MoWSSe3 [P3m1] was studied in rev-vdW-DF2 (remark: doubtful: it includes the strain energy of another functional's geometry), where its energy of formation equals -0.7 eV/atom.
Within WC, NbFeBa2O6 [P4/mmm] (P4/mmm order with 67% unlike pairs) is found to have a net moment of 0.4 μB/atom.
wurtzite LiCl was studied in WC, where its calculated smallest direct gap equals 5.791 eV. Experiment gives LiCl (NaCl structure, Fm-3m) a band gap of 9.4 eV.
Within PBE, NbTaC2 [P4/mmm] is found to have a density of states within about 0.2 eV of the Fermi level of 0.342 states/eV per atom, a mean Fermi velocity of 8.473 10⁵ m/s, a shear modulus (Hill average) of 199.3 GPa, a Young's modulus (Hill average) of 493.5 GPa, an elastic constant C11 of 563.0 GPa and an elastic constant C12 of 231.4 GPa.
Within PBEsol, CuAu-I InAlAs2 (-1.2% biaxial strain in the (001) plane) is found to have a hole mass (harmonic mean over directions) of 0.114 m_e, an energy relative to the unstrained cell of 2.058 meV/atom and a mean in-plane stress, positive in tension of -1.103 GPa.
Ba2AlTaO6 [P4/mmm] was studied in PET-OMat-S (machine-learned potential), where its shear modulus (Hill average) equals 100.7 GPa, its Young's modulus (Hill average) equals 247.7 GPa, its elastic constant C11 equals 297.0 GPa, its elastic constant C12 equals 94.99 GPa, its elastic constant C13 equals 104.5 GPa and its elastic constant C33 equals 196.8 GPa.
wurtzite CdO [P63mc] (+3% biaxial strain in the (11-20) plane, other dimensions held) was studied in PBEsol, where its calculated band gap equals 0.0 eV. In the lab, unstrained CdO (Fm-3m) shows an optical gap of 2.5 eV (direct).
Within LAK, rutile NiF2 [P42/mnm] (+1.2% biaxial strain in the (001) plane) is found to have a net moment of 0.0 μB/atom.
Within SevenNet-0 (machine-learned potential), NbTaO4 [Pmmm] (+1.2% uniaxial strain along [010]) is found to have an energy relative to the unstrained cell of 2.059 meV/atom and a uniaxial stress, positive in tension of 4.570 GPa.
Within MACE-MPA-0 (machine-learned potential), Ag3LaSi2 [P6/mmm] is found to have an elastic constant C44 of 33.71 GPa.
SiGe2P4 [P21/m] was studied in LDA, where its energy of formation equals 0.2 eV/atom.
Within PBE, WHfO5 [I4mm] is found to have a density of 5.324 g/cm³, a mean distance to the nearest neighbour of 1.881 Å, a lattice constant a of 5.334 Å, a lattice constant c of 9.700 Å and a mean distance from the Hf site to its 5 nearest neighbours of 2.025 Å.